First-principles data

Calculations on a palladium interstitial defect in wurtzite GaN with r2SCAN (remark: the spin is unsure; a lower state may be missing) yield a Pd local moment for q = +1 (PAW sphere) of 0.32 μB.
Calculations on palladium substituting for yttrium in cubic Y2O3 (space group Ia-3, #206) (on the 8a site with 6 O neighbours at a mean 2.28 Å) with r2SCAN (remark: the spin is unsure) yield a Pd local moment for q = -1 (PAW sphere) of 1.36 μB and a Pd local moment for q = -2 (PAW sphere) of 0.81 μB.
With r2SCAN, we obtain for interstitial Pd in bixbyite In2O3 (space group Ia-3) (remark: the spin is unsure; a lower state may be missing) a Pd local moment for q = +2 (PAW sphere) of 1.16 μB and a Pd local moment for q = +1 (PAW sphere) of 0.69 μB.